formula & symmetry & case & functional & remark & result \\
\hline
a-InZnO (In:Zn = 1:2) & - & Zn atom (bonded to 5 O; to 4 O without the defect; 3.86 Å from the defect) at an O vacancy (charge 0; the missing O was bonded to 2 In and 2 Zn; nearest metals Zn at 1.5 Å, Zn at 1.6 Å, In at 2.3 Å, In at 2.6 Å and Zn at 2.9 Å) & DFT-r2SCAN & not checked against measurements; a learned potential made the glass; with the core hole its sign may differ & initial-state Zn 1s core-level binding energy shift relative to the Zn average in the defect-free film -0.18 eV; defect-induced initial-state shift in the Zn 1s binding energy of the same atom 0.12 eV \\
reaction Al(CH3)3* → Al(CH3)2* + CH3* on Al/Ni-terminated NiAl(110) precovered with 2.4 dmap per nm² & - & 1.64 nm² cell, dmap: 1-dimethylamino-2-propoxide & harmonic transition-state theory on rev-vdW-DF2 & this method missed its lab check on clean surfaces' barriers; the layer rearranges into a higher form than its reference, and a lower one may exist; the layer rearranges into a lower form than its reference; the layer has a lower arrangement that the search missed; the saddle has no imaginary mode on a rigid slab & log10 of the reverse rate coefficient in s⁻¹ per surface site at 300 °C, for unit coverages of the reacting species 8.0 \\
one Au adatom at the triangular-microfaceted B step of the Pt(111) surface & - & - & RPBE & the same calculation in r2SCAN+rVV10 missed its lab check on metal adatoms; the program warned about an electronic state & E$_{ads}$(step foot) relative to the gas-phase atom (negative = exothermic) -2.583 eV \\
a-In–Ga–Zn–O with cation ratio In:Ga:Zn = 3:2:1 & - & In atom (bonded to 5 O; 2.83 Å from the defect) at interstitial H (charge -1; as H on metal; nearest metals Zn at 1.6 Å, In at 1.9 Å, In at 2.8 Å, Ga at 3.1 Å and In at 3.4 Å) & LAK on r2SCAN geometries & such values missed their lab check, which had only other elements; a learned potential made the glass; usually not the lowest form at this charge; includes a lasting rearrangement of the glass & C_Q(¹¹⁵In) 248 MHz \\
bare Ge(100), with buckled dimers (p(2×2)) & - & I atom (bonded to Hf) of intact adsorbed HfI4, coverage 0.78 per nm² & r2SCAN ΔSCF on r2SCAN+rVV10 geometries & not checked against measurements & initial-state component of the I 3d5/2 binding energy shift with respect to I bound to Hf in gaseous HfI$_4$ -0.04 eV \\
gas-phase protolysis MoHCp2I + HI → MoCp2I2 + H2 & - & - & PBE0-D3(BJ)//ωB97X-D3(BJ) & the same calculation in ωB97M-V missed its lab check on activation energies & singlet TS enthalpy relative to isolated reactants (T = 298 K) 94.6 kJ/mol \\
TiTaN$_2$ & I4$_1$/amd & diffusion of interstitial Pt, alloy with an ordered atomic arrangement & DFT-r2SCAN & - & net atomic charge of Pt from Bader analysis, lowest-energy state -1.47 e; Pt magnetic moment in the lowest-energy configuration 0 μ_B; ground-state relaxation volume 29.1 Å³; nearest platinum-titanium separation in the lowest-energy state 2.38 angstrom; nearest platinum-tantalum separation in the lowest-energy state 2.45 angstrom; nearest platinum-nitrogen separation in the lowest-energy state 2.72 angstrom \\
amorphous InGaZnO$_4$ with a low mass density of 4.75 g cm⁻³ & - & O atom (bonded to 1 In and 2 Ga; 3.84 Å from the defect) at two interstitial H from a split H2 (charge 0; as one H on metal and a hydroxyl; the metals nearest to either H are Zn at 1.9 Å, In at 1.9 Å, Ga at 2.4 Å, In at 2.5 Å and Zn at 3.2 Å) & DFT-r2SCAN & such values missed their lab check; a learned potential made the glass & ¹⁷O quadrupole coupling constant (C_Q) 4.07 MHz; electric-field-gradient (EFG) asymmetry η 0.34 \\
fluorinated monoclinic HfO2(001), with 7.6 bridging F per nm² & - & surface O atom (bonded to 2 Hf, and to Si of the adsorbate; 0.1 Å below the adsorbate-free surface's top heavy atom) beside reacted SiF4 (split into F3Si (on Hf and O) and F (on Hf)), coverage 0.95 per nm² & r2SCAN on r2SCAN+rVV10 geometries & one of several forms of this termination; the surface is metastable, as it has a lower form; other products may be lower & Q$_{Bader}$ of O (ground state) -1.48 e; QTAIM charge of O in the presence of the core hole, including the hole's charge -0.86 e \\
zinc-blende InP & F$\bar{4}$3m & S incorporated on the P sublattice paired with a missing In atom (S$_{\mathrm{P}}$–v$_{\mathrm{In}}$), charge -2, atom: In with 1 S at 2.55 Å and 3 P at 2.56 Å, 2.5 Å from the defect & DFT-r2SCAN & - & QTAIM atomic charge of In in the ground state 0.90 e; Δq$_{Bader}$(In) relative to the pristine bulk 0.08 e \\
the reaction Ru(PhEt)(chd)* → Ru(PhEt)* + chd* on Ru(10-15) precovered with 5.9 O per nm² & - & 1.69 nm² cell, PhEt: ethylbenzene, chd: 1,3-cyclohexadiene & harmonic transition-state theory on r2SCAN+rVV10//rev-vdW-DF2 & the same calculation in rev-vdW-DF2 missed its lab check on clean surfaces' barriers; the barrier may be far too high, as the path may not begin at the reactant's lowest pose; the layer rearranges into a higher form than its reference, and a lower one may exist; the search may have missed a lower arrangement of the layer; only an estimate, as no saddle converged; may be too fast, as any rise to the separated fragments isn't counted & log10 of the reactive sticking coefficient at 300 °C, neglecting site blocking by the layer 0.0 \\
bilayer of ZrSSe (S-Zr-Se from the bottom) on ZrSSe (Se-Zr-S from the bottom) sliding from AcB CaB to AcB AbC stacking & - & stacking written from the bottom layer up, anion sites capitalized & DFT (LDA) & not checked against measurements & lattice parameter fixed to that of the isolated monolayer 3.657 angstrom; Δ(V$_{vac}$,top − V$_{vac}$,bottom) 62.5 mV; half the magnitude of the change in 2D out-of-plane polarization on switching 0.277 pC/m; E$_{barrier}$ for interlayer sliding 10.07 meV per unit cell; areal sliding energy barrier 0.870 meV/Å^2; peak interlayer shear stress τ$_{max}$ 208 MPa \\
amorphous SiO$_2$ (low density) & - & reaction Si-O + HCl → Si-Cl + H-O of one molecule with one Si-O bond, attack on the Si of an SiO4 unit at one 1.62 Å bond chosen for a low saddle point, leaving O shared by 2 Si with a bridging angle of 129° & transition-state theory on r2SCAN+rVV10 & not checked against measurements; the glass is a bond-switching model; may be several orders of magnitude too high; the attacked bond doesn't fully break; no tunnelling or back reaction & base-10 logarithm of the unimolecular rate constant in s⁻¹ for reaction of the pre-reactive complex at 25 °C -3.8; reaction rate per bond at 25 °C in equilibrium with a gas reservoir at 1 bar (log10 of the value in s⁻¹) -5.0 \\
fluorinated w-ZnO(10$\bar{1}$0), 11.9 F nm⁻² & - & surface Zn atom (bonded to 3 F and O, and to O of the adsorbate; 1.2 Å below the adsorbate-free surface's top heavy atom) beside intact adsorbed HCOOH, surface coverage 0.75 nm⁻² & r2SCAN ΔSCF on r2SCAN+rVV10 geometries & its lab check passed, but had no case like this; the surface is metastable, as it has a lower form; its calibration, in a metal, may not carry over; at best metastable, as a reacted form is lower & binding energy E$_b$ of the zinc 2p3/2 level with respect to the vacuum level of the surface without adsorbates (calibrated to one measured line) 1028.37 eV \\
the gas-phase oxidative addition MoCl4 + H2S → MoH(SH)Cl4 & - & - & PBE0-D3(BJ)//ωB97X-D3(BJ) & the same calculation in ωB97M-V missed its lab check on transition metals' reaction enthalpies; a species has a lower, rearranged form; the bond is only partly broken in the product & enthalpy of reaction at 298 K 100.8 kJ/mol \\
β-phase Si$_3$N$_4$ (0001) surface with areal densities of 6.0 NH$_2$/nm² and 6.0 NH/nm² & - & band of the antisymmetric Si-N stretch of NH bonded to two Si (3 modes per cell) at the reacting site before the step N-H* + HfI4 → N-HfI3* + HI, slab model with a cell area of 1.5 nm² & DFT-PBEsol & not checked against measurements; less sure, as it couples to atoms that were held & out-of-plane IR intensity per cell 8.6 km/mol \\
amorphous Ga-Zn oxide (Ga:Zn = 1:2) & - & O atom (bonded to 1 Ga and 3 Zn; 3.38 Å from the defect) at an O vacancy (charge 0; the missing O was bonded to 1 Ga and 3 Zn; nearest metals Zn at 1.6 Å, Zn at 1.7 Å, Ga at 1.8 Å, Zn at 2.3 Å and Zn at 3.5 Å) & DFT-r2SCAN & not checked against measurements; a learned potential made the glass; with the core hole its sign may differ & initial-state O 1s core-level binding energy shift relative to the O average in the defect-free film 0.04 eV; defect-induced initial-state shift in the O 1s binding energy of the same atom -0.05 eV \\
V_Si near the nitrided SiO$_2$/4H-SiC interface on the polar faces & - & 3.2 Å into the 4H-SiC from interface 1, the Si face, (0001), of 4H-SiC against nitrided SiO2, at a site bonded to 4 C & TASK & one site in one model; a metastable level in HSE06; the defect moves or rebonds away from this site; a broken-symmetry spin state; the same calculation in HSE06 missed its lab check & thermodynamic charge-state transition energy (0/-1) measured from the valence band top of 4H-SiC 1.09 eV \\
SnSSe (S-Sn-Se from the bottom) on SnSe$_2$ bilayer in AbC AbC stacking & - & stacking listed bottom to top, anions in uppercase, layers strained to a common in-plane lattice constant & optB86b-vdW & not checked against measurements & electrostatic potential of the top vacuum region relative to the bottom one 172.2 mV; rigid-layer shear mode frequency 20.0 1/cm; rigid-layer breathing mode frequency 27.5 1/cm \\
a-InGaO (In:Ga = 1:1) & - & O atom (neighbours Ga at 1.86 Å (which has 4 O), Ga at 1.90 Å (5 O), In at 2.10 Å (6 O)), quenched structure 7, no defects, broadening of 1 eV, energy axis shifted so the ZnO peak matches experiment & LAK with a full core hole on r2SCAN geometries & not checked against measurements; a learned potential made the glass & O K-edge XANES peak height (absolute cross section, peak 1 of 2) 1.00 Mb; O K-edge XAS peak cross-section (peak 2 of 2) 1.07 Mb \\
single Ta adatom at a close-packed step of fcc Co(100) & - & - & RPBE & the adatom is metastable, as it's lower once it enters or rearranges the surface & distance to the nearest Co atom at the step's foot 2.39 angstrom; Bader charge at the foot of the step 0.77 e; unsigned Hirshfeld atomic spin moment at the foot of the step 0.83 μ_B \\
a-In–Ga–Zn–O with cation ratio In:Ga:Zn = 3:1:1 & - & In atom (neighbours O at 2.11, 2.12, 2.18, 2.19 and 2.45 Å; H at 1.85 Å; nearest metal Zn at 3.18 Å; 1.85 Å from the defect) at an O vacancy holding one H (charge -1; as H on metal; the missing O was bonded to 3 In and 1 Zn; nearest metals In at 2.0 Å, Zn at 2.2 Å, In at 2.3 Å, In at 2.3 Å and Ga at 3.0 Å) & DFT-r2SCAN & such values missed their lab check, which had only other elements; a learned potential made the glass; it may ionize in a larger cell; metals trap two of the electrons, and in HSE06 such forms are almost never as stable as charge +1; includes a lasting rearrangement of the glass & C_Q(¹¹⁵In) 216 MHz; electric-field-gradient (EFG) asymmetry η 0.80 \\
K_Ta substitutional defect in amorphous Ta$_{39}$Al$_{14}$N$_{47}$ & - & arithmetic mean over sites & DFT-r2SCAN & not checked against measurements; a learned potential made the glass & ΔE$_{sub}$, reference: bulk K, bulk Ta 3.11 eV \\
alpha-Al$_2$O$_3$ & R$\bar{3}$c & Mg incorporated on the Al sublattice paired with Zr incorporated on the Al sublattice (Mg$_{\mathrm{Al}}$–Zr$_{\mathrm{Al}}$), lowest-energy configuration for each charge state & DFT-r2SCAN & not checked against measurements & lowest principal value of the force dipole tensor at defect charge q = 0 (positive when it dilates the crystal) 19.9 eV; intermediate eigenvalue of the elastic dipole tensor in charge state 0 (positive for lattice expansion) 23.6 eV; largest principal value of the elastic dipole tensor in charge state 0 (positive for lattice expansion) 25.8 eV \\